rev-vdW-DF2 run on SiCl3OC(CH3)(CHC(CH3)(O)) adsorbed on Ni/Si-terminated NiSi(111) (remark: this method missed its lab check; a lower, chelated state may have been missed) finished: adsorption energy E_ads (negative = bound) = -2.12 eV, ΔEf (references: CH4(g), H2O(g), SiH4(g), HCl(g), H2(g)) = 0.39 eV
vdW-DF2 run on SiBr4 adsorbate on the clean (0001) surface of cobalt, intact molecule, surface coverage 1.19 nm^-2 (remark: the same calculation in r2SCAN+rVV10 missed its lab check; at best metastable, as a reacted form is lower in r2SCAN+rVV10) finished: adsorption energy (negative if bound) = -0.49 eV
RPBE//rev-vdW-DF2 run on atomic Cl adsorbed on Si-terminated CoSi2(111) precovered with 8.1 Cl per nm², 1.12 nm² cell (remark: the same calculation in rev-vdW-DF2 missed its lab check on clean surfaces; the surface itself rearranges) finished: adsorption energy E_ads (negative = bound) = -0.82 eV, change in adsorption energy relative to the clean surface (positive = weaker binding) = 1.93 eV
rev-vdW-DF2//r2SCAN+rVV10 run on Si(OH)(OtBu)3 adsorbed on hydroxylated α-Al2O3(0001), with 15.3 bridging OH per nm², coverage 0.73 per nm², intact (remark: not checked against measurements) finished: adsorption energy (negative if bound) = -1.40 eV
RPBE-D3//r2SCAN+rVV10 run on SiHMe3 adsorbed on bare monoclinic ZrO2(-111), intact molecule, surface coverage 0.75 nm^-2 (remark: not checked against measurements; at best metastable, as a reacted form is lower in r2SCAN+rVV10) finished: adsorption energy (negative if bound) = -0.79 eV
RPA@PBEsol//r2SCAN+rVV10 run on NH3 on hydroxylated wz-ZnO(10-10) (3.0 terminal OH, 3.0 bridging OH, 3.0 H2O per nm²), intact molecule, surface coverage 0.75 nm^-2 (remark: not checked against measurements) finished: adsorption energy (negative if bound) = -0.38 eV
RPBE-D3//r2SCAN+rVV10 run on HfCp2Cl2 adsorbed on α-cristobalite SiO2(101) with 4.9 single silanols per nm², intact molecule, surface coverage 0.61 nm^-2 (remark: the same calculation in r2SCAN+rVV10 missed its lab check) finished: adsorption energy (negative if bound) = -0.78 eV
rev-vdW-DF2 run on CH3NH2 on Al-terminated Al3Ti(110) (remark: this method missed its lab check) finished: adsorption energy E_ads (negative = bound) = -1.04 eV, formation energy E_f with respect to gaseous CH4, NH3 and H2 = -0.01 eV